First-principles data

Task: estimate the RPBE-D3(0) on r2SCAN+rVV10 geometries result for a single CH₄ molecule on a suspended graphene membrane with a nanopore left by one missing six-membered ring and 6 oxygen atoms replacing the rim carbons (remark: r2SCAN+rVV10 missed its lab check on the few such cases measured).
Answer: ΔE_ads in the physisorption well (negative when bound) -0.140 eV

Task: estimate the a collision-limit estimate on ωB97M(2)//PBE0-D3(BJ) result for the gas-phase reaction Si(NMe2)3(OH) → Si(NMe2)2(OH) + NMe2 (remark: not checked against measurements).
Answer: log10 of an upper bound on the high-pressure rate constant in s⁻¹ at 200 °C -26.2, log10 of an upper bound on the high-pressure rate constant in s⁻¹ at 300 °C -18.1 and log10 of an upper bound on the high-pressure rate constant in s⁻¹ at 400 °C -12.4